Computed values

Ag2Au4S3 (P-3m1) was studied in a learned potential, where its ΔE (lowest other structure found in a search minus this crystal, both relaxed by MLIP only) equals -43 meV atom⁻¹.